Task: estimate the r2SCAN result for Ba2Al2O5 (No. 123).
Answer: bulk modulus B 141 GPa

Task: estimate the PBEsol result for Ba2IrAl (No. 160).
Answer: θD from elastic constants 96.53 K

Task: estimate the r²SCAN+D3(BJ)-ATM result for C7H10NO5P (P-1) (at 2 GPa).
Answer: hole eff. mass (directional harmonic avg.) 1.964 m_0

Task: estimate the PBEsol result for CrNi2Te4 (No. 12).
Answer: average distance from the Ni site to its 9 nearest neighbors 2.864 angstrom